Computed values

Q: What does PBEsol+DMFT give for the cobalt chromium selenide CoCr₂Se₄ (space group No. 12)?
A: The largest long-lived d-shell local moment in the paramagnetic state is 3.090 Bohr magnetons and the highest instantaneous on-site magnetic moment of the d electrons is 3.355 Bohr magnetons.

Task: estimate the PBEsol+DMFT result for CdMnOS (space group No. 129) (same cell size and shape as CdCoOS).
Answer: largest long-lived d-shell local moment in the paramagnetic state 4.638 Bohr magnetons and highest instantaneous on-site magnetic moment of the d electrons 4.675 Bohr magnetons

Q: What does PBEsol+DMFT give for Co₂Ag₂Rh₃ intermetallic (space group No. 8)?
A: The largest long-lived d-shell local moment in the paramagnetic state is 1.258 Bohr magnetons, the highest instantaneous on-site magnetic moment of the d electrons is 1.781 Bohr magnetons and the ratio of the quasiparticle effective mass to the band mass is 2.420.

Q: What does PBEsol+DMFT give for Li₃NbS₂Se₂ (space group No. 35) (-1.6% equibiaxial strain in (100))?
A: The largest long-lived d-shell local moment in the paramagnetic state is 0.044 Bohr magnetons and the highest instantaneous on-site magnetic moment of the d electrons is 1.662 Bohr magnetons.